Simulation summary

- UB12H12 (P31c): r²SCAN avg. Bader vol. (U) 22.3 Å3, avg. Bader vol. (B) 6.5 Å3, avg. Bader vol. (H) 9.8 Å3
- Y2Zn2Ga (C2/m): r²SCAN DOS at the Fermi level 0.69 per eV per atom
- VTi2Hf (P4/mmm): r²SCAN ε2^inter(3 eV) 18, ε2^inter(5 eV) 7.6
- GaCo2Gd6 (Immm): r²SCAN elastic constant C11 89.5 GPa, elastic constant C12 33.5 GPa, elastic constant C13 36.7 GPa, elastic constant C22 84.0 GPa, elastic constant C23 34.7 GPa, elastic constant C33 68.1 GPa
- AuNiHf (I4mm): r²SCAN DOS at the Fermi level (SOC included) 0.35 per eV per atom
- ZnPt2Ba3 (Pnma): r²SCAN DOS at the Fermi level (SOC included) 0.48 per eV per atom
- Y3Mo2N6 (I4/mmm): r²SCAN intraband plasma frequency 3.88 eV, square root of the mean-square Fermi velocity 4.76 ×10⁵ m/s, resistivity–mean free path product (ρλ) 17.2 ×10⁻¹⁶ Ω m², lowest plasma frequency ωp 1.48 eV, ωp,max 4.64 eV, ρλ product along the best axis 12.2 ×10⁻¹⁶ Ω m²
- PuU3Rb2O12 (R-3m): r2SCAN+U μ_0M_s 0.13 T
- Au4AgBa7 (Cm): r²SCAN Vzz at the Ag nucleus -3.35 ×10²¹ V/m², η of the EFG at Ag 0.13
- (N2H5)2(C2N8) (P-1): r2SCAN+rVV10 avg. Bader vol. (C) 6.4 Å3, avg. Bader vol. (H) 2.7 Å3, avg. Bader vol. (N) 13.6 Å3
- Co9Zr2La (R-3m): r²SCAN avg. Bader vol. (La) 18.9 Å3, avg. Bader vol. (Zr) 14.0 Å3, avg. Bader vol. (Co) 13.7 Å3
- Zn3PtY (P2_1/m): r²SCAN ε1 at 633 nm -8.6, imaginary permittivity ε″ at 633 nm 23
- ZnPd2Y6 (Immm): r²SCAN Y 4d projected DOS at the Fermi level (states/eV per Y atom) 1.09, Pd 4d projected DOS at the Fermi level (states/eV per Pd atom) 0.12, Zn 3d projected DOS at the Fermi level (states/eV per Zn atom) 0.014
- HfNpK2O6 (Fm-3m): r2SCAN+U mean atoms-in-molecules (AIM) charge on K 0.85 e, mean atoms-in-molecules (AIM) charge on Np 2.86 e, mean atoms-in-molecules (AIM) charge on Hf 2.72 e, mean atoms-in-molecules (AIM) charge on O -1.21 e
- scandium orthoniobate (ScNbO4) (Cmmm): r²SCAN elastic constant C44 76.0 GPa, elastic constant C55 130 GPa, elastic constant C66 36.9 GPa
- BiRhTiO6 (P312): r²SCAN Bi 6s projected DOS at the Fermi level (states/eV per Bi atom) 0.047, Bi 6p projected DOS at the Fermi level (states/eV per Bi atom) 0.012, Rh 4d projected DOS at the Fermi level (states/eV per Rh atom) 1.11, Ti 3d projected DOS at the Fermi level (states/eV per Ti atom) 0.076, O 2p projected DOS at the Fermi level (states/eV per O atom) 0.20